First-principles data

Formula  Symmetry  Method  Atomic volume [Å³ per atom]
hexagonal Y10Ge3Bi3  P-62m  r2SCAN+rVV10  26.8
Ta3NbS6  P6322  DFT (r2SCAN)  18.4